Calculated properties

At the GGA-PBEsol level, AlGaB4N6 (space group Pm) (1 + 1 superlattice) shows a mean electron mass of 0.43 m_e.